## ordered W0.5Mo0.5Te2 (space group P-6m2)
HSE06+D3 results
theoretical Eg (direct): 1.56 eV
density ρ: 9.46 g/cm3
energy above the convex hull of competing phases: 11 meV per atom

## SBr3Cl (space group Pc)
r2SCAN+rVV10 results
theoretical Eg (direct): 1.97 eV